* CuInF4 (space group Cmmm): DFT (PBE) (remark: doubtful) D(E) averaged from about 0.4 eV below to about 0.4 eV above E$_F$ 0.246 states/eV per atom, spin polarization around the Fermi energy -50.13 %
* InTl$_5$Y$_2$ (space group I4/mmm, no. 139), neutral indium vacancy, cell size N$_{atoms}$ = 32: r2SCAN meta-GGA D(E) averaged from about 0.4 eV below to about 0.4 eV above E$_F$ 0.482 states/eV per atom